Calculated properties

an ordinary Si-Si bond with an additional fluorine atom close to the interface between SiO2 and Si0.75Ge0.25(001) coherently strained to Si (1.5 Å into the Si0.75Ge0.25 from interface 1) was studied in HISS (remark: one site in one model; shallow levels aren't counted; the passivant doesn't stay bonded at the defect; the defect moves or rebonds away from this site; its depth differs with its charge), where its stable defect charge at EF − EV = 0, with EV that of Si0.75Ge0.25 equals 1 e and its stable charge state for the Fermi level at the Si0.75Ge0.25 conduction band minimum equals -1 e.
Within PBEsol ΔSCF on HSE06+D3(BJ) geometries, an O atom (bonded to 3 Hf at 2.03 to 2.18 Å; 2.7 Å from the defect's centre; 6.3 Å into the amorphous HfO2 from the other interface) at interstitial H (charge -1; 6.6 Å into the amorphous HfO2 from the interface) in a stack of amorphous HfO2 film on a monolayer of WSe2 (remark: atoms' shifts narrowly missed their lab check; one small model of the interface; includes a wider rearrangement of the stack) is found to have a ΔEB(O 1s) referenced to the average line position inside the a-HfO2 layer without the defect of -0.09 eV, an initial-state contribution to the O 1s core-level shift relative to the mean line position inside defect-free amorphous HfO2 of -0.11 eV and a core-hole relaxation contribution to the O 1s chemical shift vs. the defect-free a-HfO2 interior average of 0.02 eV.
An O atom (bonded to 1 In, 1 Ga and 1 Zn; 3.88 Å from the defect) at interstitial H (charge +1; as a hydroxyl; nearest metals Zn at 2.5 Å, Ga at 2.7 Å, In at 2.8 Å, Zn at 3.0 Å and Zn at 3.1 Å) in amorphous In-Ga-Zn-O (In:Ga:Zn = 1:3:6) was studied in r2SCAN meta-GGA (remark: such values missed their lab check; a learned potential made the glass), where its C_Q(¹⁷O) equals 5.56 MHz and its quadrupolar asymmetry parameter ηQ equals 0.14.
The band of the bend of OH bonded to Si (mixed with the Si-O stretch of OH bonded to Si; motion of the slab's own bonds; the lower in wavenumber of 2 such; 2 modes per cell) at the reacting site after the step O-H* + O-Ru(C5H5)* → (O)2Ru* + CpH (earlier: RuCp2 binds at O-H and loses Cp as CpH) on OH-terminated amorphous SiO2 (4.1 OH nm⁻²) (1.5 nm² cell) was studied in rev-vdW-DF2 (remark: not checked against measurements; one small patch, and a learned potential made the glass; the product may have lower forms), where its out-of-plane IR intensity per cell equals 110 km/mol.
Nickel incorporated on the aluminum sublattice (Ni_{Al}) in wurtzite AlN (charge -2, spin 1/2, about Cs symmetry, nucleus: N with 4 Al at 1.88 to 1.90 Å, 3.18 Å from the atom with the most spin) was studied in r2SCAN on HSE06 geometries (remark: in a test radical the isotropic part was over 25% off the all-electron value), where its ¹⁴N Fermi contact hyperfine constant equals 3.02 MHz and its nitrogen-14 anisotropic hyperfine parameter (A∥ − a)/2 equals 0.57 MHz.
The band of the O-H stretch of hydrogen-bonded OH bonded to Si (one mode per cell) at the reacting site after the step O-H* + HfCl4 → O-HfCl3* + HCl on OH/NH-terminated β-Si3N4(0001) (6.0 OH nm⁻², 6.0 NH nm⁻²) (1.5 nm² cell) was studied in GGA-PBEsol (remark: the product may have lower forms), where its mean bond distance of the stretching bonds equals 0.992 Å.
An O atom (bonded to 1 In, 1 Ga and 1 Zn; 3.57 Å from the defect) at interstitial H (charge +1; as a hydroxyl; nearest metals In at 2.5 Å, Zn at 2.5 Å, Zn at 2.8 Å, In at 2.9 Å and In at 3.0 Å) in amorphous In-Ga-Zn-O (In:Ga:Zn = 3:2:1) was studied in LAK on r2SCAN geometries (remark: such values missed their lab check; a learned potential made the glass), where its C_Q(¹⁷O) equals 5.47 MHz.
An aluminum monovacancy (V_{Al}) in zincblende AlAs (net spin 1 μB at charge -2 and 0 μB at charge -3) was studied in r2SCAN + one-dimensional multiphonon theory with HSE06 coupling (remark: the carrier changes its orbital on the way; such values missed their lab check badly, and real capture can be far faster), where its direct multiphonon-emission cross section for conduction-band electron capture at 300 K, q = -2 equals 1.4e-20 cm².
Within DD-PBE0, missing oxygen atom in amorphous Ga-Sn-Zn oxide with Ga, Sn and Zn in the atomic ratio 1:2:4 (remark: a learned potential made the glass; not checked against measurements) is found to have a σ of the lowest one-hop vacancy barrier over sites, charge +2 of 0.37 eV.
The bound C–vacancy pair, with the vacancy on the Ti site, in CoTi intermetallic in Pm-3m (C next to 2 Co and 4 Ti, one Co atom moved from its own site to a site of Ti) was studied in r2SCAN meta-GGA (remark: run without spin, though r2SCAN and PBEsol would make the crystal ferromagnetic), where its closest C-Co contact equals 1.88 Å, its closest C-Ti contact equals 2.05 Å, its distance from C to the nearest occupied ideal Co lattice site equals 1.45 Å and its distance from C to the nearest Co vacancy equals 3.2 Å.
Within HSE06 on r2SCAN geometries, an O atom (bonded to 2 In and 2 Ga; 3.34 Å from the defect) at an O vacancy (charge 0; the missing O was bonded to 1 In and 2 Ga; nearest metals In at 1.8 Å, Ga at 1.8 Å, Ga at 2.7 Å, Ga at 3.0 Å and In at 3.6 Å) in amorphous InGaO_x (In/Ga = 2/1) (remark: such values missed their lab check; a learned potential made the glass; the structure isn't a minimum in HSE06; it may ionize in a larger cell) is found to have a C_Q(¹⁷O) of -1.26 MHz.
The band of the rock of CH3 bonded to N (mixed with the antisymmetric deformation of CH3 bonded to N; the highest in wavenumber of 3 such; one mode per cell) at the reacting site after the step SiMe3(NMe2) → SiMe3* + NMe2* on Si(100)-p(2×2) (clean, buckled dimers) (1.2 nm² cell) was studied in GGA-PBEsol (remark: not checked against measurements; the product may have lower forms), where its out-of-plane IR intensity per cell equals 6.1 km/mol.
Within r2SCAN ΔSCF, an added O atom (bonded to 6 Ti at 2.15 to 2.27 Å; 4.2 Å into the electrode from the electrode's outer plane) at O on N's site (4.2 Å into the electrode from the electrode's outer plane) in a stack of TiN(001)/a-SiO2/TiN(001) (+1.7 O/nm²) (remark: atoms' shifts narrowly missed their lab check; one small model of the interface; the shift's zero is unsure by a few tenths of an eV; includes this model's interface dipole) is found to have an O 1s binding energy shift with respect to the average in defect-free amorphous SiO2 at 3–5.5 Å from the metal of -1.19 eV.
Molybdenum incorporated on the boron sublattice (Mo_{B}) in zincblende BAs (neutral, 1 unpaired electron, 1e20 defects/cm³) was studied in HSE06 (partly with r2SCAN force constants) + T-matrix and Boltzmann transport (remark: the same calculation in r2SCAN missed its lab check; leaves out scattering by the defect's spin or reorientation; rough, as its electronic state depends on the k-points), where its κph at T = 200 K equals 163 W/m·K, its κph at T = 400 K equals 109 W/m·K and its κph at T = 600 K equals 89.4 W/m·K.
Within CCSD(T)//ωB97X-D3(BJ), gaseous WCp (name: (cyclopentadienyl)tungsten) (remark: a ground state's spin is unsure; a structure keeps a stray imaginary mode) is found to have an electron affinity E(optimized neutral) − E(optimized anion) of 1.02 eV.
Within r2SCAN meta-GGA, ZrO2 (zirconium oxide) in Pca21 (polar orthorhombic structure, axes b < c < a, in shear on (001) along [100], other stresses relaxed) is found to have a lowest q = 0 optic-mode frequency at shear strain γ = 6.1% (negative for an unstable mode) of 2.89 THz.
Within binary-encounter-Bethe (BEB) theory on G0W0 levels//ωB97X-D3(BJ), gaseous CoCl(CO)3 (name: tricarbonylchlorocobalt) (remark: not checked against measurements; a ground state's spin is unsure) is found to have a total electron-impact ionization cross section Q_ion(70 eV) of 14.9 Å², a total electron-impact ionization cross section Q_ion(100 eV) of 15.4 Å², a total electron-impact ionization cross section Q_ion(200 eV) of 13.6 Å², a total electron-impact ionization cross section Q_ion(500 eV) of 8.73 Å² and a total electron-impact ionization cross section Q_ion(1000 eV) of 5.51 Å².
Within r2SCAN+rVV10, a C atom (bonded to 3 H and C; 3.1 Å above the adsorbate-free surface's top heavy atom) of intact adsorbed AlEt3 on bare Ge(100) p(2×2) surface with tilted dimers (coverage 0.78 per nm²) (remark: at best metastable, as a reacted form is lower) is found to have a C-H bond length (min) of 1.09 Å, a longest C–H bond length of 1.10 Å and an internuclear distance of the carbon-carbon bond of 1.53 Å.
Within PBEsol on HSE06 geometries, an indium–vacancy defect pair (In_{Ga}–V_{Ga}) in β-Ga2O3 (charge -2, spin 1/2, on the Ga site with 4 O at a mean 1.84 Å and the Ga site with 6 O at a mean 2.00 Å, about Cs symmetry, nucleus: Ga with 6 O at 1.87 to 2.19 Å, part of the defect, 6.53 Å from the atom with the most spin) (remark: the isotropic part lacks core polarization) is found to have a Fermi contact term for ⁶⁹Ga of -4.96 MHz and a ⁶⁹Ga anisotropic hyperfine parameter b (A∥ = a + 2b) of 0.14 MHz.
Within HSE06 on r2SCAN+rVV10 geometries, the Mn_Ti defect at a head-to-tail 90° (101) domain wall in tetragonal PbTiO3 (charge 0, defect at (0.5, 0.5, 0.5) of the non-polar parent's cell, one defect per 89 Å² of wall) (remark: not checked against measurements) is found to have a defect-to-DW binding energy (positive means attraction) of 0.067 eV and an absolute energy difference between the two domains of 0.005 eV.
gaseous Mo(CNMe) (name: (methyl isocyanide)molybdenum) was studied in binary-encounter-Bethe (BEB) theory on G0W0 levels//ωB97X-D3(BJ) (remark: not checked against measurements; a ground state's spin is unsure), where its total electron-impact ionization cross section Q_ion(8 eV) equals 0.513 Å², its total electron-impact ionization cross section Q_ion(10 eV) equals 1.91 Å², its total electron-impact ionization cross section Q_ion(12 eV) equals 3.30 Å², its total electron-impact ionization cross section Q_ion(15 eV) equals 5.40 Å², its total electron-impact ionization cross section Q_ion(20 eV) equals 8.61 Å² and its total electron-impact ionization cross section Q_ion(30 eV) equals 12.4 Å².
Within PBE0-D3(BJ) on r2SCAN+rVV10 geometries, the reaction Si-O + HCl → Si-Cl + H-O of one molecule with one Si-O bond in Si30B8O72 model of borosilicate glass with four B for every 15 Si (at the bond with the lowest transition state found) (remark: barely checked against measurements; the glass is a bond-switching model; probably about 0.2 eV too low, to judge by coupled cluster on molecules) is found to have an activation energy relative to the molecule's lowest-energy state next to the bond of 1.07 eV.
SiHI2 adsorbed on Si-terminated tetragonal WSi2(112) precovered with 4.0 N(CH3)2 per nm² (1.24 nm² cell) was studied in rev-vdW-DF2, where its shortest Si_ads–Si_surf distance equals 2.38 Å, its longest iodine-silicon bond length in the adsorbate equals 2.54 Å and its silicon–hydrogen bond length in the adsorbate equals 1.49 Å.
An O atom (bonded to 2 In and 2 Zn; 3.13 Å from the defect) at an O vacancy with one H 2.9 Å away (charge -1; as H on metal; the missing O was bonded to 4 Zn; the metals nearest to the vacant site are Zn at 1.5 Å, Zn at 1.6 Å, Zn at 1.8 Å, Zn at 2.3 Å and Zn at 3.2 Å) in amorphous InZnO_x (In/Zn = 1/2) was studied in LAK on r2SCAN geometries (remark: such values missed their lab check; a learned potential made the glass; it may ionize in a larger cell; metals trap two of the electrons, and in HSE06 such forms are almost never as stable as charge +1), where its C_Q(¹⁷O) equals -1.39 MHz.
Within r2SCAN+rVV10//rev-vdW-DF2, the reaction Al(CH2CHCH2)(CH3)* → Al(CH2CHCH2)* + CH3* on Al-terminated NiAl(100) (remark: the same calculation in rev-vdW-DF2 missed its lab check) is found to have an intrinsic activation energy of the surface step, from the adsorbed reactant of 0.23 eV.
Within ωB97X-D3(BJ), the gas-phase reaction HfI4 + Si(OSiH3)3 → HfI3 + SiI(OSiH3)3 (second reactant: a molecular model of an E′ centre, which is a threefold Si with an unpaired electron; surface modeled: silica) is found to have a ΔrS(298 K, 1 bar) of 0.0 J/(mol K).
V_O + H near the interface of a-HfO2 on a-InGaZnO4 (2.0 Å into the amorphous InGaZnO4 from interface 2) was studied in r2SCAN meta-GGA (remark: one site in one model; a nearby site is lower; a lower state of another sort isn't counted; a lower structure may be missing; the passivant doesn't stay bonded at the defect; its depth differs with its charge; not checked against measurements), where its H binding energy at fixed charge state q = +2 (free-atom reference, positive = bound) equals 2.07 eV.
A Ga atom (bonded to 4 O; to 5 O without the defect; 3.20 Å from the defect) at interstitial H (charge -1; as a hydroxyl; nearest metals In at 2.6 Å, In at 2.6 Å, Ga at 2.7 Å, Ga at 2.8 Å and Ga at 3.0 Å) in amorphous In-Ga-Zn-O (In:Ga:Zn = 1:2:1) was studied in r2SCAN meta-GGA (remark: such values missed their lab check; a learned potential made the glass; metals trap two of the electrons, and in HSE06 such forms are almost never as stable as charge +1; includes a lasting rearrangement of the glass), where its C_Q(⁷¹Ga) equals 10.0 MHz and its quadrupolar asymmetry parameter ηQ equals 0.79.
Within RPBE on r2SCAN geometries, vanadium diffusing by the vacancy mechanism in PtAl2 intermetallic in Fm-3m (on Al's site, paired with a vacancy of Al, rich limits set by the pure elements or spontaneous vacancies, ignoring other compounds) (remark: the same calculation in r2SCAN missed its lab check; diffusion in real samples may be far faster) is found to have an Ea for diffusion, equilibrium cv, Pt-rich of 1.73 eV and an Ea for diffusion, equilibrium cv, Al-rich of 3.05 eV.
Sc-doped polar orthorhombic Hf0.75Zr0.25O2 (Pca2₁) with Sc on 6.25% of cation sites and charge-compensating vacancies on 1.56% of O sites (stress-free, one quasi-random Hf23Zr7Sc2O63 cell, uniform polarization reversal through the tetragonal structure) was studied in HSE06 on r2SCAN+rVV10 geometries, where its calculated VBM–CBM gap (at the transition state) equals 5.69 eV.
Within GGA-PBEsol, a zirconium–vacancy defect pair (Zr_{B}–V_{B}) in BN in F-43m (in the lowest form on its migration path) (remark: not checked against measurements) is found to have a lowest eigenvalue of the elastic dipole tensor in charge state -2, with the Fermi level at the VBM (positive for lattice expansion) of 13.9 eV, an intermediate principal value of the force dipole tensor (elastic dipole, positive for dilation of the crystal) in the -2 charge state, EF at the valence band top of 45.0 eV and a largest principal value of the elastic dipole tensor in charge state -2 with the Fermi level at the VBM (positive for lattice expansion) of 56.5 eV.
Within GGA-PBEsol, wurtzite AlN with B on 4.17% of the cation sites and Lu on 4.17% of the cation sites (stress-free, one quasi-random Al44B2Lu2N48 cell, uniform polarization reversal through the layered hexagonal structure) (remark: the same calculation in r2SCAN+rVV10 missed its lab check; real films switch at far lower fields) is found to have a homogeneous-switching coercive field from the path's steepest slope, forward of 28.3 MV/cm and an intrinsic coercive field for backward switching, from the steepest slope of the energy path of 28.5 MV/cm.